Calculated properties

| Crystal | Space group | Method | Formation enthalpy [eV/atom] |
|---|---|---|---|
| XeF3 | P21/c | r²SCAN+rVV10 | -0.74 |
| Ni5Rh3 | I-4m2 | r²SCAN | 0.01 |
| Mn2TiTe4 | C2/m | r²SCAN | -0.63 |
| YCuAgSi2 | I-4m2 | r²SCAN | -0.49 |